transition-state theory on rev-vdW-DF2//r2SCAN+rVV10 (no better than guessing on published processes) gives the initial uptake of bis(tert-butylimido)bis(dimethylamido)molybdenum after the inhibitor ethanol (100 Pa; a full layer wherever it stays) on uncovered TiN(100) compared with amorphous SiO$_{2}$ having an OH density of 4.1 nm⁻² (precursor at 10 Pa) (remark: this method missed its lab check on sticking probabilities; first steps on ideal surfaces, not a film's selectivity; one patch of a glass that a learned potential made; the slab has a lower form; this approach missed its lab check on selectivity; uptake on SiO2 may be too high; uptake on TiN(100) may be too low) a decades of uptake selectivity, TiN(100) over SiO$_{2}$, at 150 °C of -55.6, a decades of uptake selectivity, TiN(100) over SiO$_{2}$, at 250 °C of -47.1 and a decades of uptake selectivity, TiN(100) over SiO$_{2}$, at 350 °C of -41.3.